Formula	System	Functional	Remark	Quadrupole coupling constant C_Q of ¹¹⁵In [MHz]
amorphous InGaZnO4 with a low mass density of 5.53 g cm⁻³	In atom (bonded to 6 O; 3.14 Å from the defect) at interstitial H (charge +1; as a hydroxyl; nearest metals Zn at 2.4 Å, Ga at 2.6 Å, Ga at 2.6 Å, In at 3.1 Å and Zn at 3.2 Å)	LAK on r2SCAN geometries	such values missed their lab check, which had only other elements; a learned potential made the glass	114